compound	symmetry	system	theory	remark	result
gallium arsenide	F4̄3m	B substituting for Ga at the Ga core of a 30° Shockley partial, Burgers vector 1/6⟨112⟩, line along ⟨110⟩, glide plane (111), core structure: glide set, with its core atoms paired along the line, one defect per 16.0 Å of line	HSE06 on r2SCAN geometries	the same calculation in r2SCAN missed its lab check in Si	dislocation binding energy of the defect with charge 0, positive if attractive 0.38 eV
silicon carbide	P6₃mc	interstitial helium at the basal 90° Shockley partial with an carbon core, 4H polytype, Burgers vector 1/3⟨1-100⟩, line along ⟨11-20⟩, glide plane (0001), core structure: glide set, with the double-period reconstruction, one defect per 12.3 Å of line	HSE06 on r2SCAN geometries	the same calculation in r2SCAN missed its lab check in Si	dislocation binding energy for a Fermi level 0.49 eV above the valence band maximum, positive if attractive 0.61 eV; dislocation binding energy for a Fermi level 2.91 eV above the valence band maximum, positive if attractive 0.61 eV